Calculated properties

According to PBE, Hf2LaNaO6 [P4/mmm, No. 123] has a G_Hill of 85.06 GPa, a polycrystalline Young's modulus (Hill) of 218.4 GPa, a single-crystal elastic constant C11 of 323.8 GPa, a single-crystal elastic constant C12 of 64.58 GPa and a single-crystal elastic constant C13 of 99.50 GPa. At the MACE-MPA-0 (machine-learned potential) level, ordered Sn0.5Si0.5O2 [P2, No. 3] shows a G_Hill of 19.13 GPa and a polycrystalline Young's modulus (Hill) of 48.50 GPa.